## reaction Ru(cymene)(chd)* + O* → Ru(cyclo[CH2CHCHCHCHCH])(cymene)* + OH* on Ru(10-11), chd: 1,3-cyclohexadiene, cymene: p-cymene
RPBE//rev-vdW-DF2 results
activation barrier from the separately adsorbed reactants: 2.13 eV

## the reaction NH3* + I* → NH2* + HI* on Mo(321)
optB88-vdW//rev-vdW-DF2 results
remark: the same calculation in rev-vdW-DF2 missed its lab check
activation barrier from the separately adsorbed reactants: 1.46 eV